TASK run on V_O–N complex near the a-HfO2/a-InGaZn4O7 interface, 1.0 Å into the amorphous HfO2 from interface 1 (remark: one site in one model; shallow levels aren't counted; includes a wider rearrangement of the stack; a more oxidized form may be more stable) finished: stable charge with the Fermi level at the VBM of amorphous InGaZn4O7 = 5 e